Al(CH3CH(CH3)O)Cl on the Al-terminated Al3Ti(110) surface; rev-vdW-DF2; d_min(Al–Ti), adsorbate Al to surface Ti: 2.63 angstrom; d_min(Al_ads-Al_surf): 2.78 angstrom; d_min(O–Al), adsorbate O to surface Al: 1.90 angstrom; length of the C–C bond in the adsorbed state: 1.52 angstrom; Al-O bond length of the adsorbed species: 1.85 angstrom; C-O bond length of the adsorbed species: 1.47 angstrom